{"compound": "TaScLa₂O₇", "space_group": "Imma", "method": "hybrid DFT (HSE06)", "calculated largest gap near E_F [eV]": 5.068, "calculated ε(lowest unoccupied) − ε(highest occupied) [eV]": 5.068}
{"compound": "AlGa₇N₅As₃", "space_group": "Cm", "system": "neutral Ga antisite on the As site (Ga_{As}) (site 1 of 3), 32-atom cell", "method": "hybrid DFT (HSE06)", "density of states N(E) averaged over approximately E_F ± 0.4 eV [states/eV per atom]": 0.068}
{"compound": "ordered Cd₀.₅Zn₀.₅SiAs₂", "space_group": "I4̄", "method": "SCAN", "remark": "doubtful: it includes the strain energy of another functional's geometry", "ΔH_f [eV per atom]": -0.19}
{"compound": "Rh₃W", "space_group": "C2/m", "system": "neutral N interstitial (Nᵢ), 32-atom cell", "method": "DFT (r2SCAN)", "density of states N(E) averaged over approximately E_F ± 0.4 eV [states/eV per atom]": 0.725}